α-cristobalite SiO2(101) surface with 4.9 single silanol groups/nm², reaction Zn-O-H* + GaMe3 → Zn-O-GaMe2* + CH4 (next cycle's ligand exchange; following O-H* + ZnMe2 → O-ZnMe* + CH4 and then O-ZnMe* + H2O → O-Zn(OH)* + CH4; the grafted Zn is bonded to one O and one OH of the surface), calculated in a cell of 1.63 square nanometers by transition-state theory on HSE06-D3(BJ)//r2SCAN+rVV10 (remark: r2SCAN+rVV10 missed its lab check on barriers; a higher saddle may lie on the way; a lower path may exist) => log10 of the rate of crossing the barrier in s⁻¹ (from the gas at 1 Torr, per free site, 200 °C) -0.3, log10 of the rate of crossing the barrier in s⁻¹ (from the gas at 1 Torr, per free site, 300 °C) -0.2, log10 of the rate of crossing the barrier in s⁻¹ (from the gas at 1 Torr, per free site, 400 °C) -0.1, log10 of the rate constant of crossing the barrier in s⁻¹ (from the adsorbed state, 100 °C) -2.1, log10 of the rate constant of crossing the barrier in s⁻¹ (from the adsorbed state, 200 °C) 0.9, log10 of the rate constant of crossing the barrier in s⁻¹ (from the adsorbed state, 300 °C) 2.9